First-principles data

Within PBEsol+DMFT, anti-CdI2-type OTi2 (space group P-3m1, trigonal) is found to have a maximum dynamically screened moment of a d shell in the paramagnetic state of 0.058 μ_B and a highest instantaneous on-site magnetic moment of the d electrons of 1.575 μ_B.